First-principles data

A (100)-oriented surface of tetragonal V8N [#136] (17.2 Å film) was studied in r²SCAN, where its mean distance to the nearest neighbour equals 2.199 Å, its distance between the film's outermost nuclei equals 15.84 Å and its shortest distance between two atoms equals 1.880 Å.
Within HISS, a (110)-oriented surface of tetragonal RuIr8 [#139] (11.5 Å film) is found to have a calculated band gap of 0.00 eV.
Within HSE12s, a (11-20)-oriented surface of hexagonal Ni2SnSb [#187] (9.8 Å film) is found to have a work function of 4.77 eV.
Within r²SCAN, monoclinic Ti4CoNi3Si4 [#6] is found to have a volume of 12.9 Å³/atom.